Calculated properties

compound	symmetry	system	functional	remark	result
rhombohedral Ca₃La₄O₉	R32	-	DFT (r2SCAN)	-	density 4.848 g/cm³; mean distance to the nearest neighbour 2.285 Å; lattice constant a 6.049 Å; lattice constant c 26.58 Å; mean distance from the Ca site to its first shell of neighbours 2.483 Å
cubic PtSb₂ (platinum diantimonide)	Fm3̄m	-	HSE12s+SOC	-	density of states within about 0.2 eV of the Fermi level 0.264 states/eV per atom
tetragonal Ga₂SSi	I4̄2d	ε_[100] = +1%, uniaxial	DFT (PBEsol)	-	volume 21.4 Å³ per atom
CdLaZnIn2	I-4m2	-	r2SCAN+SOC	-	formation energy -0.43 eV per atom
hexagonal In₃LiSc₃Si₂	P6̄2m	lattice parameters set to Sc₃CuIn₃Si₂ values	BEEF-vdW	-	density of states within about 0.2 eV of the Fermi level 0.498 states/eV per atom
orthorhombic F₅InZr	Imm2	-	r2SCAN+SOC	doubtful	electron effective mass 3.03 electron masses
orthorhombic ordered CsNa₀.₅Li₀.₅MnTe₂	C222	-	r2SCAN+rVV10	not the ground state	volume 33.4 Å³ per atom
hexagonal KNaS	P6₃/mmc	-	AM05	-	hole mass (harmonic mean over directions) 0.793 m_e
tetragonal OPb₄Sb₂	I4/mmm	-	optB86b-vdW+U	-	density of states within about 0.2 eV of the Fermi level 0.120 states/eV per atom
orthorhombic CN₂Nb₃Ti	Immm	-	MACE-MPA-0 (machine-learned potential)	without LO-TO splitting	highest zone-center phonon 619 cm⁻¹
Ga2MoWO8F2	P-4m2	+1.6% uniaxial strain along [100]	r2SCAN+D3(BJ)	-	volume 13.0 Å³ per atom
rhombohedral SiBr₃ (disilicon hexabromide)	R3̄	-	DFT (r2SCAN)	-	computed band gap 4.53 eV